Calculations on cation-deficient wurtzite AlN with 2.08% of cation sites vacant to compensate Si on 6.25% of cation sites ((0001) layer biaxially strained by +2%, one quasi-random Al₄₄Si₃N₄₈ structure, one polar domain) with LDA (remark: not checked against measurements) yield an elastic constant C11 of 350 GPa, an elastic constant C12 of 111 GPa, an elastic constant C13 of 107 GPa, an elastic constant C33 of 298 GPa and an elastic constant C44 of 119 GPa. Calculations on a freestanding 0.57-nm-diameter nanowire oriented along the [001] direction of nickel monosilicide [Pnma] (12 atoms/cell, cell formula Ni₆Si₆) with r²SCAN (remark: this method missed its lab check on elements' work functions; partly reconstructed from the ideal cut; magnetic here, unlike the bulk, perhaps spuriously) yield a work function of 4.49 eV.